Calculated properties

| Formula | Symmetry | Theory | Total (electronic + ionic) dielectric constant | expt. |
|---|---|---|---|---|
| BiLaCaSrO$_6$ | P2$_1$ | r²SCANh | 18.7 | - |
| Ga$_3$BN$_4$ | Pmn2$_1$ | r²SCAN | 10.0 | - |
| CdMg$_2$O$_3$ | P-3m1 | r²SCAN0 | 12.2 | - |
| Sb2O3 | Fd-3m | r²SCANh | 7.8 | static permittivity 12.8 (senarmontite, at 1.75-2 MHz) |
| La2SiO5 | P21/c | PBE0 | 14.0 | - |
| NaIn(CO3)2 | R-3 | r²SCAN | 6.9 | - |
| Au1 O6 Tb3 | No. 2 | r²SCANh | 14.7 | - |
| Er3GaS6 | Cmc21 | r²SCAN+rVV10 | 12.5 | - |
| zinc-blende GaAs | F-43m | r²SCAN | 13.6 | static permittivity 13.1 (300 K) |
| ilmenite BiNaO$_3$ | R-3 | r²SCANh | 9.2 | - |
| Ta$_2$Ca$_4$O$_9$ | P-3c1 | r²SCAN | 12.5 | Ta2Ca4O9 (phase not stated): static permittivity 22 (ceramic, microwave frequency) |
| LBO (LiB$_3$O$_5$) | Pna2$_1$ | r²SCANh | 5.5 | static permittivity 7 (single crystal, along y, 298 K, at 1 kHz, approximate, loss 0.05) |